amorphous Al2O3 with 7.2 OH per nm², N atom (in C11H24N3Zr; bonded to H, 2 C and Zr; donating an H bond to O) of reacted ZrCp(NMe2)3 (turned into C11H24N3Zr (with H from the slab, on O)), coverage 0.45 per nm² / r2SCAN+rVV10 (remark: one small patch, and a learned potential made the glass; the surface is metastable, as it has a lower form; other products may be lower) / N-H bond distance 1.03 Å / N-C bond distance 1.47 Å / N-Zr bond distance 2.46 Å / H···O distance as donor D in D–H···O 1.86 Å / height along the surface normal, measured from the adsorbate-free slab's topmost heavy atom 0.3 Å